Computed values

r²SCAN run on LaPd6Sb in P4/mmm, tetragonal finished: cell volume per atom = 17.4 Å³/atom
r²SCAN run on Ca2Y2Au3 in R-3m, rhombohedral finished: cell volume per atom = 26.2 Å³/atom
GGA-PBEsol run on Zn2CdHg2Se2Te3 in Cm, monoclinic finished: cell volume per atom = 29.4 Å³/atom
r²SCAN run on NbSiSb in P4/nmm, tetragonal finished: cell volume per atom = 18.3 Å³/atom
r²SCAN run on V3Ag4 in Fmmm, orthorhombic (remark: doubtful: the cells may differ in a second way, such as a distortion that only some of them made, so their differences needn't come from the stated change) finished: cell volume per atom = 15.6 Å³/atom
PET-OMat-S (machine-learned potential) run on BaLaAu2Sn2 in P-3m1, trigonal finished: cell volume per atom = 29.1 Å³/atom
HSE06 run on Pt2Co5Cu in Cmmm (remark: doubtful: it relaxed to a cell whose proportions differ from the given one's by over 8%) finished: cell volume per atom = 13.3 Å³/atom
OFR2 run on MgCu2I4 in I-42m, tetragonal finished: cell volume per atom = 31.2 Å³/atom
PET-MAD-S 1.6 (machine-learned potential) run on Sn5CdTe6 in C2/m finished: cell volume per atom = 31.8 Å³/atom
r²SCAN run on LaCoNiGa5 in Imm2, orthorhombic finished: cell volume per atom = 16.8 Å³/atom
PET-OMat-S (machine-learned potential) run on LaY2Ag3 in P4/mmm finished: cell volume per atom = 25.5 Å³/atom
PET-OMAD-S (machine-learned potential) run on NbVW2Si2C6 in Cm, monoclinic finished: cell volume per atom = 11.8 Å³/atom
optB88-vdW run on CdPbP2 in I-42d finished: cell volume per atom = 28.4 Å³/atom
r²SCAN run on Pd5AuIn2 in I4/mmm, tetragonal finished: cell volume per atom = 16.4 Å³/atom
rev-vdW-DF2 run on Mo2WVSe5Te3 in Pm, monoclinic finished: cell volume per atom = 22.4 Å³/atom
SevenNet-0 (machine-learned potential) run on Cs4IrS3O in P1 (remark: not the ground state) finished: cell volume per atom = 33.9 Å³/atom